First-principles data

According to r2SCAN+rVV10, the Zn(Cr)⁰ defect in Cr₂ZnTe₄ (Fd3̄m) (28-atom cell, from the pure elements) has a formation energy E_f of 0.91 eV.

According to DFT-r2SCAN, the Ni(Al) defect (site 2 of 2) in Al₄CaO₇ (C2/c) (1 in 16) (remark: doubtful) has a calculated largest Eg near the Fermi energy of 2.341 eV.

According to HSE12s, In2Ga4PAs5 (P3m1) has a calculated largest Eg near the Fermi energy of 0.918 eV and a calculated HOMO-LUMO gap of 0.918 eV.

According to HISS, a (010) slab of CuSr₂ (Pnma) (6.4 Å film) has a work function Φ of 2.79 eV.